First-principles data

BiCu2O2(PO4) [Pnma] by r2SCAN+rVV10 => calculated bandgap 1.34 eV
LiZn₂ScS₄ [P3̄m1] by r2SCANh => calculated bandgap 2.62 eV
Rb₂CuS₂ [Immm] by HSE06 => calculated bandgap 1.42 eV
B₂₂C₇ [P1] by r²SCAN => calculated bandgap 3.38 eV
BaMg₃O₄ [Cm] by r²SCAN => calculated bandgap 3.21 eV
LiLaTc₂O₆ [R3] by HSE06 => calculated bandgap 2.59 eV
In2TeSe5 [P3m1] by r2SCAN+rVV10 (remark: without spin-orbit coupling) => calculated bandgap 0.12 eV
Cu3As2 [P-421m] by r2SCAN+rVV10 => calculated bandgap 0.00 eV
FeVO3 [Pna21] by HSE06 => calculated bandgap 1.91 eV
NiSc₂SbO₆ [P1̄] by r2SCAN+U+rVV10 => calculated bandgap 2.61 eV
Ca₅PtSi₂ [I4/mcm] by GGA-PBEsol => calculated bandgap 0.00 eV
Ca₆Pd₅RhF₂₄ [Fmmm] by HSE06 => calculated bandgap 2.89 eV
Y4ScRh6Ge6 [Im-3m] by r²SCAN => calculated bandgap 0.00 eV
GeS₂ [P1] by HSE06 => calculated bandgap 3.96 eV; vs measured: GeS2 (phase not stated): band gap 3.4 eV
Zn₂Al₂PN₅ [Pc] by r2SCAN+rVV10 => calculated bandgap 3.72 eV
SbNS2F6 [C2/m] by HSE06 => calculated bandgap 3.43 eV